DFT-HSE06 gives the Pd_Ga defect (site 1 of 2) in CaGa4O7 in C2/c (6.25% Pd substitution) a unit cell dimension a of 13.29 Å, a lattice parameter b of 9.169 Å, a c-axis lattice parameter of 5.587 Å, a ⟨d⟩ from the doped site to its 4 NNs of 2.018 Å and a per-atom volume change ΔV/V0 of -0.240 %. DFT-HSE06 predicts that a neutral W-on-S antisite (site 5 of 6) in TaWS3Te in P1 (24-atom cell) has a density of electronic states g(E) within roughly 0.4 eV on either side of the Fermi level of 0.238 states/eV per atom. DFT-r2SCAN gives Cr12Pd3Rh in Fm-3 a density of electronic states g(E) within roughly 0.4 eV on either side of the Fermi level of 1.252 states/eV per atom and an energy of mixing ΔE_mix (reference states: Cr3Rh and Cr3Pd, both in space group Pm-3n) of -2.541 meV atom⁻¹. PET-OMAD-S (machine-learned potential) predicts that the V_Cd (q = 0) defect (site 5 of 8) in Cd8SSeTe6 in R3m (48-atom supercell, referenced to the pure elements) has a defect formation energy of 2.3 eV. DFT-HSE06 gives the SrLaCuSe3 (010) surface in P21/m (8.2 Å thick film) a surface energy γ of 0.6 J/m^2. HSE12s gives the Nb4CuGaC2 (11-20) surface in P-6m2 (4.7 Å thick film) (remark: doubtful: it includes the strain energy of another functional's geometry) a surface energy γ of 2.6 J/m^2. DFT-PBEsol gives a (11-20)-oriented slab of Co2NiSi3 (approx. thickness: 8 Å, orientation: {110} (parent cubic basis), substitution: Pd for outermost Co) a density of electronic states g(E) within roughly 0.2 eV on either side of the Fermi level of 0.425 states/eV per atom. DFT-HSE06 predicts that a neutral Pt vacancy in MoPtNi4 in F-43m (24-atom cell) has a density of electronic states g(E) within roughly 0.4 eV on either side of the Fermi level of 0.673 states/eV per atom. DFT-PBEsol gives vanadium at the La position in A-type La2O3 (substitution level 1/18) an energy of substitution of 4.2 eV. DFT-PBEsol gives a (10-10)-oriented slab of MgCd3Zn2S6 (~12 Å slab cut parallel to {11-20} of the hexagonal parent structure, with Se occupying the outermost S sites) a valence band maximum below the vacuum level of 6.1 eV. DFT (LDA) predicts that the ScPt2In (110) surface in P4/mmm (21.9 Å thick film) (remark: doubtful: it includes the strain energy of another functional's geometry) has a surface energy γ of 1.2 J/m^2. DFT-PBEsol gives the IrRhGe4 (100) surface in I41/amd (8.3 Å thick film) an electron work function of 4.7 eV. r2SCAN+D3(BJ) gives the (100) surface of Li4CuNCl2 in Immm (5.4 Å film) a surface energy γ of 1.1 J/m^2. DFT-r2SCAN gives BaSrGa6AlIn in Imm2 a mass density of 5.691 g/cc, an average nearest-neighbor distance ⟨dNN⟩ of 2.803 Å, a unit cell dimension a of 6.460 Å, a lattice parameter b of 6.464 Å, a c-axis lattice parameter of 21.94 Å and a mean Al–neighbor distance (5 nearest neighbors) of 2.628 Å. r2SCAN+SOC predicts that the V_In (q = 0) defect (site 1 of 2) in Pt12PdIn3 in P4/mmm (32-atom supercell, referenced to the pure elements) (remark: doubtful: it includes the strain energy of another functional's geometry) has a defect formation energy of 2.8 eV. DFT-PBEsol gives the LaFeCN (100) surface in P4/nmm (5.4 Å thick film) a surface energy γ of 2.0 J/m^2. DFT-HSE06 predicts that RhZn2Al6 in P-62m has a calculated band-gap energy of 0.0 eV. DFT-r2SCAN predicts that FeCoNi3 in R3m (remark: without LO-TO splitting) has an ω_max(Γ) of 295 1/cm. N12 gives the Zn_Ta defect in cubic double perovskite Sr2AlTaO6 (substitution level 1/4) (remark: doubtful: it includes the strain energy of another functional's geometry) an energy of substitution of 11.0 eV. DFT-r2SCAN gives the Cu_Zn (q = 0) defect in Cu7Zn in Fm-3m (supercell of 32 atoms, under copper-rich conditions) a defect formation energy of -0.1 eV. EV93 predicts that the ordered Mg0.5Cd0.5S (010) surface in Pna21 (12.2 Å thick film) has a CBM depth below vacuum of 3.1 eV. DFT-PBEsol predicts that a neutral Au vacancy in Ba2AuInO4 in P4/mmm (32-atom cell) (remark: doubtful: the moment doesn't fit the electron count, so bands are partly filled on this k-mesh) has a calculated largest energy gap near the Fermi level of 1.873 eV and a calculated E_LUMO − E_HOMO of 0.000 eV. DFT-r2SCAN predicts that Pb substituting for Y (8-fold site) in Y5Si3 in P63/mcm (1 in 30) has a unit cell dimension a of 8.480 Å, a c-axis lattice parameter of 6.358 Å, a ⟨d⟩ from the doped site to its 8 NNs of 3.137 Å and a per-atom volume change ΔV/V0 of -0.069 %. DFT-r2SCAN gives the ordered Hf0.5Ti1.5Cu (110) surface in P4mm (6.3 Å thick film) a density of electronic states g(E) within roughly 0.2 eV on either side of the Fermi level of 1.404 states/eV per atom. r2SCAN+D3(BJ)-ATM predicts that the MgZrRh (100) surface in P4/nmm (13.0 Å thick film) has a surface energy γ of 2.1 J/m^2. HSE06+D3(BJ) predicts that the Te_S defect (site 2 of 5) in ZrSn2S5Se in Cm (substitution level 1/15) has a calculated largest energy gap near the Fermi level of 1.175 eV and a calculated E_LUMO − E_HOMO of 1.175 eV. DFT-r2SCAN gives a (001)-oriented slab of CdSn4Se5 (slab thickness ca. 15 Å, Miller indices {100} referred to the underlying cubic lattice) an electron work function of 4.2 eV. vdW-DF3-opt2 predicts that the Co4CuSe8 (001) surface in F-43m (4.9 Å thick film) (remark: doubtful: it includes the strain energy of another functional's geometry) has a surface energy γ of 0.5 J/m^2. DFT-r2SCAN predicts that Sc3Cu4Si2 in P-62m has a heat of formation of -0.6 eV per atom. HSE06+D3(BJ) gives the In_Ga (q = 0) defect (site 3 of 3) in InGaSeTe in P3m1 (36-atom host supercell) a calculated largest energy gap near the Fermi level of 0.649 eV and a calculated E_LUMO − E_HOMO of 0.649 eV. DFT-r2SCAN gives TiNbWAl in P4mm a density of electronic states g(E) within roughly 0.2 eV on either side of the Fermi level of 0.528 states/eV per atom and a mean Fermi velocity ⟨vF⟩ of 2.745 10⁵ m/s. DFT-r2SCAN gives the PbSn2SSe2 (110) surface in I4/mmm (5.9 Å thick film) (remark: doubtful: it includes the strain energy of another functional's geometry) a surface energy γ of 0.1 J/m^2.